Crystal  Space group  Case  Theory  Remark  Result
In2Ag2Sn3  I4/mmm  -  revTPSS  -  theoretical bandgap 0.00 eV
ScNi₃B₂  No. 191  -  vdW-DF2  -  electronic DOS in a window of about ±0.2 eV centered on the Fermi energy 0.735 states/eV per atom; arithmetic mean of the Voigt and Reuss shear moduli 83.38 GPa; Young's modulus E in the Hill approximation 217.2 GPa; second-order elastic constant C11 271.4 GPa; second-order elastic constant C12 125.0 GPa; second-order elastic constant C13 141.7 GPa
Sc₂ZrPd  No. 123  -  PET-OMAD-S (machine-learned potential)  -  softest optical mode frequency at q = 0 (negative if unstable) 110.6 cm⁻¹
InMnGaCl₆  No. 149  spins ferromagnetic  r²SCAN  -  largest on-site spin moment 4.493 μB
FeCo₂Pd  No. 123  on the lattice of FeCo2Ni  GGA-PBEsol  -  average Fermi velocity 3.202 10⁵ m/s; largest on-site spin moment 2.555 μB; magnetocrystalline anisotropy energy (positive for an easy axis) -0.014 meV atom⁻¹; Ku -0.218 MJ/m³; orbital magnetic moment of the most magnetic element 0.044 μB
Zr₃PtNiCuAl₃  No. 174  -  MACE-MPA-0 (machine-learned potential)  -  second-order elastic constant C44 76.94 GPa; νH 0.332; vL (polycrystal) 5.158 km s⁻¹; polycrystalline shear wave velocity 2.588 km s⁻¹; Debye temperature (elastic) 337.0 K
Hg₃AsCl₃  No. 6  -  GGA-PBEsol  without LO-TO splitting  top zone-centre optical mode 265 cm⁻¹
GdAg₂In  No. 221  -  GGA-PBEsol  -  bulk modulus B 76 GPa
Lu₃O  No. 193  +1.6% biaxial strain in the (10-10) plane  GGA-PBEsol  -  mean atomic volume 21.2 Å3/atom
Cs4Ca2Cl4IBr3  Amm2  -1% uniaxial strain along [010]  GGA-PBEsol  -  strain-induced change in total energy 0.389 meV atom⁻¹; uniaxial tensile stress (negative in compression) -0.297 GPa
CrV2MoN4  P-3m1  P-3m1 order with 9% unlike pairs  r²SCAN  -  ΔHf -0.89 eV per atom
Pb₂Zn₂S₃Te  No. 38  -  SG4  doubtful: the gap is so narrow that the bands may be inverted  electron effective mass 0.38 m₀
In₆GaAs₂Sb₅  No. 160  -  LDA  -  theoretical bandgap 0.00 eV
Sc4CoAg3  P4/mmm  -  BLYP  -  magnetic moment 0.05 μB/atom
ZrTa₂C₃  No. 139  +2.4% uniaxial strain along [100], other dimensions held  r²SCAN  -  average nearest-neighbour interatomic distance 2.241 angstrom; shortest Ta–neighbor distance in the first coordination shell 2.219 angstrom; first-shell Ta bond distance (max.) 2.300 angstrom
Mg₄Zr₄NiPd₇  No. 8  -  SevenNet-0 (machine-learned potential)  without LO-TO splitting  top zone-centre optical mode 279 cm⁻¹
CsZnBi  No. 129  -  LDA  -  bulk modulus B 21 GPa
InAg₂Sb  No. 123  -  GGA-PBEsol  -  mean atomic volume 22.9 Å3/atom
TaRh  No. 65  -  r²SCAN  -  average Fermi velocity 4.531 10⁵ m/s
Ir2RhCu21  P2/m  -  r²SCAN  -  density 10.63 g cm⁻³; average nearest-neighbour interatomic distance 2.513 angstrom; cell parameter a 4.422 angstrom; b-axis length 10.30 angstrom; length of lattice vector c 6.248 angstrom; conventional unit-cell parameter β 90.25 °
SrNiMnGe2  I-4m2  -  vdW-DF  doubtful: it includes the strain energy of another functional's geometry  ΔHf -0.37 eV per atom
Al₃Ga₃S₆TeSe₂  No. 8  -  HSE  -  theoretical smallest valence-to-conduction band gap at the same k-point 1.739 eV; hole effective mass (harmonic mean over directions) 0.734 m₀
CePd₂Zn₃  No. 191  -  MS1  doubtful: it includes the strain energy of another functional's geometry  ΔHf -0.60 eV per atom
MgPtO3  P6322  -  r²SCAN  -  theoretical bandgap 2.12 eV